Computed values

When a (010)-oriented TiZr2HfO8 surface [Imm2] (10.1 Å thick) is calculated with r2SCAN (remark: doubtful: a label or description may not fit the structure that was computed), the mean distance to the nearest neighbour is 1.965 Å, the distance between the film's outermost nuclei is 9.409 Å and the shortest distance between two atoms is 1.852 Å.
We ran SOGGA on NiPt6Mn2 [Fmmm] (remark: not the ground state; doubtful: it includes the strain energy of another functional's geometry) and found that its formation energy is -0.24 eV per atom.
When AuNi3Hf4 [Pm] is calculated with HSE06, the density of states within about 0.4 eV of the Fermi level is 0.483 states/eV per atom.
When gold on the copper site (Au_Cu) (4-fold site) in Cu3MgBa2Sb4 [C222] (sublattice concentration 1/9) is calculated with r2SCAN, the substitution energy is -0.53 eV.
When a neutral nitrogen-site vacancy (V_N) in GaFe7N2 [Fm-3m] (calculated in a cell of 40 atoms) is calculated with r²SCAN+rVV10 (remark: doubtful), the net spin moment of the cell is 71.61 μB.
When a neutral zirconium-site vacancy (V_Zr) (site 3 of 4) in Zr7C2N5 [C2/m] (calculated in a cell of 42 atoms) is calculated with PBEsol, the density of states within about 0.4 eV of the Fermi level is 0.248 states/eV per atom.
We ran HSE06 on selenium on the sulfur site (Se_S) (next to 1 Sb) in a sheet of SbS2 (sublattice concentration 1/20) (remark: doubtful: the cells may differ in a second way, such as a distortion that only some of them made, so their differences needn't come from the stated change) and found that its electron affinity is 3.07 eV.
When a (010)-oriented CuYSrS3 surface [P21/m] (7.7 Å thick) is calculated with r2SCAN, the mean distance to the nearest neighbour is 2.481 Å, the distance between the film's outermost nuclei is 7.103 Å and the shortest distance between two atoms is 2.200 Å.
When the (100) surface of Cd3Zn2S5 [Imm2] (7.9 Å film) is calculated with LDA, the ionization energy is 6.06 eV.
We ran r²SCAN+D3(BJ) on Cs substituting for Ba (12-fold site) in Ba3SrTa2O9 [P-3m1] (11.1% Cs) and found that its theoretical widest gap near the Fermi level is 3.762 eV and its theoretical gap between filled and empty levels is 0.000 eV.
When a neutral strontium-site vacancy (V_Sr) in Sn4InSr [Immm] (24 atoms per supercell, pure elements as reference) is calculated with PET-OMAD-S (machine-learned potential), the formation energy is 2.66 eV.
We ran BEEF-vdW on Cd substituting for Ga (site 2 of 3) in In4Ga3AlSb8 [Cm] (1 in 6) and found that its substitution energy is 0.46 eV.